Computed values

* zinc sulfide [No. 136], (001) slab, 11.4 Å thick film: PBE+D3(BJ) CBM depth below vacuum 3.60 eV [lab value: ZnS (zincblende, F-43m): electron affinity 3.9 eV]